amorphous HfO2 (6.7 OH per nm²) that has undergone O-H* + MoO2Br2 → O-MoO2Br* + HBr, reaction MoO2Br* + H2 → MoHOBr(OH)*, surface cell area 1.19 nm², p = 10 Pa | transition-state theory on optB88-vdW//r2SCAN+rVV10 (remark: not checked against measurements; one patch of a glass that a learned potential made; with estimated vibrations) | log10 of the forward rate constant from the adsorbed state (s⁻¹) at 250 °C -4.2